First-principles data

## Si2BP in I-42d, No. 122, (101) slab
r2SCAN results
surface energy: 1.81 J/m²

## Ca2Mg(CO3)3 in P31c, (10-10) surface
r2SCAN results
surface energy: 0.74 J/m²